Simulation summary

transition-state theory on HSE06-D3(BJ)//r²SCAN+rVV10 with a ωB97M-V cluster correction run on α-cristobalite SiO2(101) at a single-silanol coverage of 4.9 groups/nm², etch step (*O)3Si(SH) + H2O(g) → (*O)2Si(OH)(SH) + *OH (H2O breaking the Si-O back bond), in-plane cell area of 1.63 nm² (remark: r2SCAN+rVV10 missed its lab check on barriers) finished: log₁₀[k(25 °C)/s⁻¹] for reaction from the adsorbed complex = -21.4, log₁₀[k(250 °C)/s⁻¹] for reaction from the adsorbed complex = -7.0, log₁₀[k(600 °C)/s⁻¹] for reaction from the adsorbed complex = 0.6